Calculated properties

| formula | space group | system | functional | remark | result |
|---|---|---|---|---|---|
| β-gallium oxide | C2/m | nearest-neighbor Hf(Ga)–Zn(Ga) pair, charge +1, spin 1/2, on the Ga site with 4 O at a mean 1.84 Å and the Ga site with 6 O at a mean 2.00 Å, about C1 symmetry, nucleus: O with 2 Ga at 1.90 to 2.02 Å and 1 Zn at 1.98 Å, with the most spin | DD-PBE0 on HSE06 geometries | - | Fermi contact hyperfine coupling a_iso of ¹⁷O -74.3 MHz; A_dip(¹⁷O) (A∥ = A_iso + 2A_dip) -110 MHz; ¹⁷O nuclear quadrupole coupling e²Qq/h -9.54 MHz; N↑ − N↓ in the atom's Voronoi cell 0.704 electrons |
| alpha-alumina | R-3c | nearest-neighbor C(O)–Ga(Al) pair, charge +3, spin 1/2, about C1 symmetry, nucleus: O with 1 C at 1.42 Å and 3 Al at 1.95 to 2.08 Å, 1.42 Å from the atom with the most spin | r2SCAN on HSE06 geometries | in a test radical the isotropic part was over 25% off the all-electron value | Fermi contact hyperfine coupling a_iso of ¹⁷O -16.5 MHz; A_dip(¹⁷O) (A∥ = A_iso + 2A_dip) -13.3 MHz |
| baddeleyite-type hafnium oxide | - | nearest-neighbor Sc(Hf)–Zr(Hf) pair, charge +1, spin 1, about C1 symmetry, nucleus: O with 3 Hf at 2.04 to 2.21 Å, 2.63 Å from the atom with the most spin | DD-PBE0 on HSE06 geometries | - | Fermi contact hyperfine coupling a_iso of ¹⁷O -7.66 MHz; A_dip(¹⁷O) (A∥ = A_iso + 2A_dip) -6.97 MHz; ¹⁷O nuclear quadrupole coupling e²Qq/h -1.77 MHz; N↑ − N↓ in the atom's Voronoi cell 0.085 electrons |
| monoclinic zirconia | P21/c | nearest-neighbor C(O)–Ga(Zr) pair, charge 0, spin 1/2, on the O site with 3 Zr at a mean 2.09 Å, about C1 symmetry, nucleus: O with 3 Zr at 2.10 to 2.19 Å, 2.77 Å from the atom with the most spin | PBEsol on HSE06 geometries | this charge is never the stable one | Fermi contact hyperfine coupling a_iso of ¹⁷O -10.6 MHz; A_dip(¹⁷O) (A∥ = A_iso + 2A_dip) -6.23 MHz; ¹⁷O nuclear quadrupole coupling e²Qq/h 0.36 MHz; N↑ − N↓ in the atom's Voronoi cell 0.043 electrons |